First-principles data

Task: estimate the WC result for Ca₂PCl (R3̄m).
Answer: computed band gap 1.34 eV

Task: estimate the PBE+D3 result for MgTe (F-43m).
Answer: electron effective mass 0.18 electron masses

Q: What does PET-OMAD-S (machine-learned potential) give for tetragonal TiH₂ (under an applied pressure of 6 GPa)?
A: The elastic constant C44 is 28.69 GPa, the Poisson's ratio (Hill average) is 0.431, the longitudinal speed of sound in a polycrystal is 7.016 km/s, the transverse speed of sound in a polycrystal is 2.436 km/s and the elastic Debye temperature is 437.5 K.

Task: estimate the DFT-PBEsol result for NbGa3 (I4/mmm) (-1.5% biaxial strain in the (001) plane).
Answer: density of states within about 0.2 eV of the Fermi level 0.163 states/eV per atom, mean Fermi velocity 3.747 10⁵ m/s, Drude plasma energy (mean over directions) 2.405 eV, Drude plasma energy (in the basal plane) 2.283 eV, Drude plasma energy (along c) 2.633 eV and resistivity times mean free path, ρλ (mean over directions) 43.40 10⁻¹⁶ Ω m²

Task: estimate the PET-OMAD-S (machine-learned potential) result for CaBe₂P₂ (P3̄m1).
Answer: mean lattice thermal conductivity at 300 K 24.02 W/(m K), lattice thermal conductivity across the c axis at 300 K 26.55 W/(m K), lattice thermal conductivity along the c axis at 300 K 18.98 W/(m K) and mean lattice thermal conductivity at 300 K with a single isotope of each element 24.78 W/(m K)

Q: What does DFT (LDA) give for Ti2VC2N (I4mm)?
A: The volume is 9.1 Å³ per atom.

Q: What does DFT-PBE give for zinc-blende AlAs (F-43m) (-2% biaxial strain in the (111) plane)?
A: The electron effective mass is 0.32 electron masses.
Measurements on unstrained AlAs (F-43m) find an electron mass of 0.71 m_e (density-of-states, X minimum).

Task: estimate the DFT-PBEsol result for half-Heusler TiNiSi.
Answer: electron effective mass 0.85 electron masses